crystal	system	theory	remark	result
(110)-oriented Si with an otherwise H-saturated surface	reaction F* + H* → HF(g) (recombinative desorption) at two bonded surface atoms (Si-F and Ge-H), calculated in a cell of 1.25 square nanometers	rev-vdW-DF2//r²SCAN+rVV10	r2SCAN+rVV10 missed its lab check on barriers	activation energy E_a 2.56 eV; reverse activation energy relative to the adsorbed products 0.23 eV; largest energy rise from any state to any later state along the reaction coordinate, including product desorption 2.56 eV
amorphous Si3N4 with 4.3 NH2 and 4.3 NH per nm²	reaction C2H3O2* + H2O → AcOH + OH* at a full inhibitor layer of acetic acid (bound by AcOH + NH2* → C2H3O2* + NH3; 4.3 per nm²), 1.16 nm² cell	ωB97M-V//r²SCAN+rVV10	r2SCAN+rVV10 missed its lab check on layers' densities and losses; its edge-sharing tetrahedra may be unusually reactive; one patch of a glass that a learned potential made; the saddle covers only part of the step; the slab has a lower form; the top comes before the co-reactant splits	E_TS − E_IS, with the adsorbed state as initial state (IS) 0.94 eV; transition-state energy referenced to the reactants at infinite separation 0.33 eV
amorphous Al2O3 with 7.2 OH per nm²	reaction CoCp(CO)2 → Co(CO)2* + C5H5* (CoCp(CO)2 = dicarbonyl(cyclopentadienyl)cobalt), 1.11 nm² cell	rev-vdW-DF2//r²SCAN+rVV10	r2SCAN+rVV10 missed its lab check on barriers; a higher saddle may lie on the way; includes a surface proton's move; one patch of a glass that a learned potential made; other bonds change too; the saddle covers only part of the step; the slab has a lower form	E_TS − E_IS, with the adsorbed state as initial state (IS) 2.34 eV
H-passivated 4H-SiC(0001) surface with bilayer steps	reaction Cl(g) + H* → HCl(g) (abstraction by a radical) at a surface C atom at a step's edge, cell cross-section 2.62 nm² parallel to the surface	RPBE//r²SCAN+rVV10	r2SCAN+rVV10 missed its lab check on barriers; a barrierless path may exist; a higher saddle may lie on the way; other bonds change too	energy barrier measured from the start of the path 0.63 eV; apparent barrier referenced to separated reactants -0.07 eV; ΔE‡_rev (referenced to an intermediate) 0.61 eV; overall barrier height, largest energy difference between any state and a later, higher one, counting desorption 0.76 eV